According to DFT (r2SCAN), RuCo₃La₂ [Cm, #8] has an energy of formation of -0.01 eV per atom.
At the DFT (r2SCAN) level, Au₃PdMn₂ [Cmmm, #65] shows an energy of formation of -0.33 eV per atom.
According to r2SCAN+rVV10, GdCsTe₂ [P6₃/mmc, #194] has an energy of formation of -1.65 eV per atom.
According to DFT (r2SCAN), IrHoGe [Pnma, #62] has an energy of formation of -1.04 eV per atom.
According to DFT (r2SCAN), PtCa₃Sr [Cm, #8] has an energy of formation of -0.48 eV per atom.
According to DFT (r2SCAN), Zr₄GeC₂ [Cmcm, #63] has an energy of formation of -0.91 eV per atom.
According to r2SCAN+U+rVV10, copper germanate (CuGeO₃) [C2/m, #12] has an energy of formation of -1.41 eV per atom.
According to r2SCAN+rVV10, Bi₂SrLi₂Na₂ [R-3m, #166] has an energy of formation of -0.74 eV per atom.
At the DFT (r2SCAN) level, Sc₅ZnSe₄ [I4/m, #87] shows an energy of formation of -1.53 eV per atom.
At the r2SCAN+rVV10 level, SnRb₂TeSe₂ [P-1, #2] shows an energy of formation of -0.99 eV per atom.
At the DFT (r2SCAN) level, Ir₂CdS₄ [Fd-3m, #227] shows an energy of formation of -0.61 eV per atom.
At the DFT (r2SCAN) level, InCd₂Pd₃ [Cmmm, #65] shows an energy of formation of -0.51 eV per atom.
According to DFT (r2SCAN), InRh4Se8 [F-43m] has an energy of formation of -0.53 eV per atom.
At the DFT (r2SCAN) level, LuRa₂AsO₆ [Fm-3m, #225] shows an energy of formation of -2.72 eV per atom.
At the DFT (r2SCAN) level, Y3AmS6 [P21/m] shows an energy of formation of -2.29 eV per atom.
According to r2SCAN+rVV10, AgCdCl3 [C2/m] has an energy of formation of -1.10 eV per atom.